## ZnCoGeO4 (P4_122), evaluated at temperature T = 300 K
r2SCAN+U results
50% thermal conductivity accumulation frequency: 64 cm^-1
90% thermal conductivity accumulation frequency: 118 cm^-1

## HgGa4As4Se (R3m), evaluated at temperature T = 600 K
r2SCAN+rVV10 results
50% thermal conductivity accumulation frequency: 78 cm^-1
90% thermal conductivity accumulation frequency: 141 cm^-1

## ZrPdSn (F-43m), evaluated at temperature T = 600 K
r²SCAN results
50% thermal conductivity accumulation frequency: 74 cm^-1
90% thermal conductivity accumulation frequency: 151 cm^-1

## orthorhombic NaTaO3 (Pnma), evaluated at temperature T = 300 K
r²SCAN results
50% thermal conductivity accumulation frequency: 93 cm^-1
90% thermal conductivity accumulation frequency: 343 cm^-1